DFT results

Task: estimate the HSE06 result for trigonal Sr3BrCl5 (P3m1, #156).
Answer: calculated Eg^dir 6.57 eV, volumetric mass density 3.24 g cm⁻³ and E_compound − E_competing phases 9 meV per atom

Task: estimate the PBEsol result for trigonal Sc4Ta3N5 (P-3m1, #164).
Answer: average volume per atom 12.2 Å3/atom